DFT results

Pm-3n V3Sb(110) on F-43m AlSb(110)
functional: r2SCAN+rVV10 with HSE06 band edges
remark: this method failed a lab check: a barrier's change between two metals on one substrate
Schottky barrier Φn: 0.82 eV
Schottky barrier Φp: 0.73 eV